Computed values

Within HSE, Ga2Al5As2Sb5 [R3m] is found to have a computed energy band gap of 1.0 eV. Within LDA, ordered AlP0.5As0.5 [P21/m] is found to have a lowest optical-branch frequency at the BZ center (negative for an imaginary mode) of 59.66 1/cm. Within GGA-PBEsol, MgNiPd2 [P4/mmm] (remark: doubtful) is found to have an electronic DOS in a window of about ±0.2 eV centered on the Fermi energy of 0.736 states/eV per atom and a ⟨vF⟩ of 3.311 10⁵ m/s. Within PET-MAD-S 1.6 (machine-learned potential), strontium hexafluoroplumbate(IV) (SrPbF6) [P312] is found to have a bulk modulus B0 of 21 GPa. LaYAgZn [F-43m] was studied in PET-OMat-S (machine-learned potential), where its bulk modulus B0 equals 55 GPa. MgY2SiO6 [R-3] was studied in HSE, where its computed energy band gap equals 7.0 eV. Within HSE, La3FeBi [R3m] is found to have a volume of 29 A^3/atom. GaSnSb [P-3m1] (under uniaxial strain of +1.5% in the [1-100] direction) was studied in r²SCAN, where its unit-cell parameter a equals 4.509 Å, its c lattice constant equals 10.86 Å, its density ρ equals 5.442 g/cm3, its average distance from each atom to its closest neighbor equals 2.657 Å, its min. Sb–1NN distance equals 2.726 Å and its maximum distance from Sb to its first-shell neighbors equals 2.827 Å. Within HSE, ZrNbRuC [P63mc] is found to have an E_f of -0.5 eV atom⁻¹. K2MgH3F [Immm] (at 4.5 GPa) was studied in GGA-PBEsol, where its volume equals 14 A^3/atom. Within GGA-PBEsol, Li3ScPd4 [Im-3m] is found to have an E_f of -0.6 eV atom⁻¹. Cu3Au-type MnNi3 ((001)-plane biaxial strain: -0.8%) was studied in MACE-MPA-0 (machine-learned potential), where its lowest optical-branch frequency at the BZ center (negative for an imaginary mode) equals 191.8 1/cm. Within r²SCAN, RbNiSbF6 [P3] is found to have a max. atomic spin moment ms of 1.737 μB. Within r²SCAN, Ti2MoGeSi5 [C2] is found to have a volume of 14 A^3/atom. Within HSE06+D3, ordered GaTe0.5Se0.5 [P-6m2] (under uniaxial strain of -1.2% in the [11-20] direction) (remark: without LO-TO splitting) is found to have a highest-frequency Γ mode without LO–TO splitting of 302 1/cm. Within GGA-PBEsol, SrPt3P [I4mm] is found to have an E_f of -0.8 eV atom⁻¹. MgPt5As [P4/mmm] was studied in r²SCAN, where its unit-cell parameter a equals 3.947 Å, its c lattice constant equals 7.130 Å, its density ρ equals 16.07 g/cm3 and its average distance from each atom to its closest neighbor equals 2.601 Å. Within GW (G₀W₀@LDA), Tl2AsF5 [I4mm] is found to have a computed energy band gap of 5.8 eV. Within HISS, Ba3La [P-6m2] (with the lattice vectors of Ba3Sr) is found to have a lowest optical-branch frequency at the BZ center (negative for an imaginary mode) of 18.11 1/cm. Within AM05, V2MnIr2Ru [I4mm] is found to have a net magnetization of 0.6 Bohr magnetons per atom. InAl3N2As2 [P3m1] (+1% biaxial strain in the (11-20) plane) was studied in GGA-PBEsol (remark: doubtful), where its room-temperature resistivity equals 58 micro-ohm cm. Within G0W0+BSE, ScGaF6 [Fm-3m] (with the lattice vectors of ScAlF6) is found to have a lowest direct exciton binding energy of 3.012 eV, an EX (lowest bright state) of 9.726 eV and a refractive index at 589 nm including excitonic effects of 1.450. Within r²SCAN, CsSiSe3 [P-1] is found to have a lowest optical-branch frequency at the BZ center (negative for an imaginary mode) of 33.60 1/cm. Within PET-OMat-S (machine-learned potential), ZrPd [P4/nmm] (with the lattice vectors of TaPd) (remark: without LO-TO splitting) is found to have a highest-frequency Γ mode without LO–TO splitting of 218 1/cm.